Simulation summary

α-cristobalite SiO₂ (101) with silanol number αOH = 4.9 nm⁻² (single silanols), surface O atom (bonded to H and Si, and to Al of the adsorbate; 0.1 Å below the adsorbate-free surface's top heavy atom) beside the adsorbed product of the step O-AlEt2* + NH3 → O-AlEt(NH2)* + C2H6 (earlier: AlEt3 monomer binds at O-H and loses Et as C2H6), surface concentration Γ = 0.61 nm⁻²
functional: r2SCAN ΔSCF on r2SCAN+rVV10 geometries
remark: its lab check passed, but had no case like this; the product may have lower forms
O 1s BE (vs. E_vac of the adsorbate-free surface, one-point calibration to experiment): 540.03 eV
O 1s chemical shift referenced to the substrate's own O 1s line: 2.06 eV
O 1s initial-state shift vs. the substrate line: 1.75 eV
final-state relaxation term in BE(O 1s) − BE(substrate O 1s): 0.31 eV

HfO₂(1̄11) (monoclinic, hydroxylated, 2.3 terminal OH nm⁻² + 2.3 bridging OH nm⁻²), surface O atom (bonded to 3 Hf, and to Hf of the adsorbate; 1.5 Å below the adsorbate-free surface's top heavy atom) beside the adsorbed product of the step O-H* + O-Hf(C5H5)(NMe2)2* → (O)2Hf(C5H5)(NMe2)* + HNMe2 (earlier: HfCp(NMe2)3 binds at O-H and loses NMe2 as HNMe2), surface concentration Γ = 0.76 nm⁻²
functional: PBEsol ΔSCF on r2SCAN+rVV10 geometries
remark: its lab check passed, but had no case like this; the product may have lower forms
O 1s BE (vs. E_vac of the adsorbate-free surface, one-point calibration to experiment): 534.85 eV
O 1s chemical shift referenced to the substrate's own O 1s line: -0.50 eV

amorphous Al₂O₃ with a surface fluorine density of 7.2 nm⁻², surface O atom (bonded to Al, and to Si of the adsorbate; level with the adsorbate-free surface's top heavy atom) beside intact adsorbed SiF4, surface concentration Γ = 0.90 nm⁻²
functional: HSE06 ΔSCF on r2SCAN+rVV10 geometries
remark: its lab check passed, but had no case like this; one small patch, and a learned potential made the glass; the surface is metastable, as it has a lower form; at best metastable, as a reacted form is lower; a bond of the surface opens
O 1s BE (vs. E_vac of the adsorbate-free surface, one-point calibration to experiment): 538.48 eV
O 1s chemical shift referenced to the substrate's own O 1s line: 0.76 eV